First-principles data

| Formula | Space group | Case | Method | Remark | Result |
|---|---|---|---|---|---|
| Hf₀.₅Zr₀.₅O₂ in the antipolar Pbca phase with Si substituting on 6.25% of cation sites and uncompensated V_O on 1.56% of O sites | - | zero external stress, random alloy modelled by one Hf₁₅Zr₁₅Si₂O₆₃ SQS | r²SCAN+rVV10 | - | effective coordination number of O 3.2; mean bond length of O 2.089 Å |
| 4H-silicon carbide | - | interstitial C neighboring a Mg atom occupying a Si lattice site, at a cubic (k) Si lattice site, total spin moment 0 μB in the 0 charge state and 1 μB in the -1 charge state | HISS | - | mass-weighted displacement ΔQ between the charge states (0/-1) 2.43 amu^½ Å; largest displacement of an atom between the charge states (0/-1) 0.51 Å |
| reaction Ir(EtCp)(cod)* → Ir(EtCp)* + cod* on Ir(111) precovered with 0.6 (EtCp) per nm² | - | 1.61 nm² cell, cod: 1,5-cyclooctadiene | harmonic transition-state theory on RPBE//rev-vdW-DF2 | a lower path, on which other bonds change too, may exist; DFT didn't follow the whole path; may be too fast, as any rise to the separated fragments isn't counted; the reactant is unbound in this method, so this means little | log10 of the forward rate constant in s⁻¹ (200 °C) -4.5; log10 of the forward rate constant in s⁻¹ (300 °C) -1.3; log10 of the forward rate constant in s⁻¹ (400 °C) 0.9 |
| monoclinic hafnia | P2₁/c, No. 14 | Li in an interstitial position neighboring a Ti atom occupying a Hf lattice site, charge 0, spin 1/2, about C1 symmetry, nucleus: Ti with 7 O at 2.02 to 2.41 Å and 1 Li at 2.31 Å, part of the defect and with the most spin | r²SCAN on HSE06 geometries | - | net spin on the atom (in its Voronoi cell) 0.859 electrons |